V$_{6}$Cu$_{7}$O$_{19}$ (space group P$\bar{1}$, triclinic) / r2SCAN+U / stabilisation energy of spiral magnetic order with respect to the lowest-energy collinear order 0.0 meV per magnetic atom / spin-spiral turn angle between the closest neighbors that turn, measured from collinear alignment 0.00 degrees / spin-spiral rotation angle per unit length 0 ° per nm
V$_{2}$CuO$_{6}$ (space group P$\bar{1}$, triclinic) / r2SCAN+U / stabilisation energy of spiral magnetic order with respect to the lowest-energy collinear order 0.0 meV per magnetic atom / spin-spiral turn angle between the closest neighbors that turn, measured from collinear alignment 0.00 degrees / spin-spiral rotation angle per unit length 0 ° per nm
V$_{2}$MnAg$_{2}$BaO$_{8}$ (space group P$\bar{3}$, trigonal) / r2SCAN+U / stabilisation energy of spiral magnetic order with respect to the lowest-energy collinear order 0.0 meV per magnetic atom / spin-spiral turn angle between the closest neighbors that turn, measured from collinear alignment 0.00 degrees / spin-spiral rotation angle per unit length 0 ° per nm
Ir$_{2}$Fe$_{3}$ (space group I4/mmm, tetragonal) / r2SCAN meta-GGA / stabilisation energy of spiral magnetic order with respect to the lowest-energy collinear order 0.0 meV per magnetic atom / spin-spiral rotation angle per unit length 0 ° per nm / spin-spiral turn angle between the closest neighbors that turn, measured from collinear alignment 0.00 degrees / proportion of the spin-twist energy penalty cancelled by competing interactions 30 %
CrIn$_{3}$O$_{6}$ (space group Ia$\bar{3}$, cubic) / r2SCAN meta-GGA / stabilisation energy of spiral magnetic order with respect to the lowest-energy collinear order 0.0 meV per magnetic atom / spin-spiral rotation angle per unit length 0 ° per nm / spin-spiral turn angle between the closest neighbors that turn, measured from collinear alignment 0.00 degrees
CuRb$_{4}$Si$_{2}$O$_{7}$ (space group P$\bar{1}$, triclinic) / r2SCAN+U / stabilisation energy of spiral magnetic order with respect to the lowest-energy collinear order 0.0 meV per magnetic atom / spin-spiral turn angle between the closest neighbors that turn, measured from collinear alignment 0.00 degrees / spin-spiral rotation angle per unit length 0 ° per nm
Nb4VO12 (space group P1) / r2SCAN+U / stabilisation energy of spiral magnetic order with respect to the lowest-energy collinear order 0.0 meV per magnetic atom / spin-spiral turn angle between the closest neighbors that turn, measured from collinear alignment 0.00 degrees / spin-spiral rotation angle per unit length 0 ° per nm
Pb$_{3}$Mn$_{3}$TeO$_{14}$P$_{2}$ (space group P321, trigonal) / r2SCAN meta-GGA / stabilisation energy of spiral magnetic order with respect to the lowest-energy collinear order 0.3 meV per magnetic atom
GeV3O9 (space group Cc) / r2SCAN+U / stabilisation energy of spiral magnetic order with respect to the lowest-energy collinear order 0.0 meV per magnetic atom / proportion of the spin-twist energy penalty cancelled by competing interactions 15 % / spin-spiral turn angle between the closest neighbors that turn, measured from collinear alignment 0.00 degrees / spin-spiral rotation angle per unit length 0 ° per nm
VNiF$_{6}$ (space group R$\bar{3}$, rhombohedral) / r2SCAN+U / stabilisation energy of spiral magnetic order with respect to the lowest-energy collinear order 0.0 meV per magnetic atom / proportion of the spin-twist energy penalty cancelled by competing interactions 90 % / spin-spiral turn angle between the closest neighbors that turn, measured from collinear alignment 0.00 degrees / spin-spiral rotation angle per unit length 0 ° per nm
VLuO$_{3}$ (space group Pnma, orthorhombic) / r2SCAN+U / stabilisation energy of spiral magnetic order with respect to the lowest-energy collinear order 0.0 meV per magnetic atom / proportion of the spin-twist energy penalty cancelled by competing interactions 5 % / spin-spiral turn angle between the closest neighbors that turn, measured from collinear alignment 0.00 degrees / spin-spiral rotation angle per unit length 0 ° per nm
Ni$_{2}$AgKF$_{6}$ (space group P4/mmm, tetragonal) / r2SCAN+U / stabilisation energy of spiral magnetic order with respect to the lowest-energy collinear order 0.0 meV per magnetic atom / proportion of the spin-twist energy penalty cancelled by competing interactions 10 % / spin-spiral turn angle between the closest neighbors that turn, measured from collinear alignment 0.00 degrees / spin-spiral rotation angle per unit length 0 ° per nm
NaCu(SO4)F (space group C2/c) / r2SCAN+U / stabilisation energy of spiral magnetic order with respect to the lowest-energy collinear order 0.0 meV per magnetic atom / spin-spiral turn angle between the closest neighbors that turn, measured from collinear alignment 0.00 degrees / spin-spiral rotation angle per unit length 0 ° per nm
MnNi$_{3}$Mg$_{3}$O$_{8}$ (space group R$\bar{3}$m, rhombohedral) / r2SCAN+U / stabilisation energy of spiral magnetic order with respect to the lowest-energy collinear order 0.0 meV per magnetic atom / spin-spiral rotation angle per unit length 0 ° per nm / spin-spiral turn angle between the closest neighbors that turn, measured from collinear alignment 0.00 degrees / proportion of the spin-twist energy penalty cancelled by competing interactions 50 %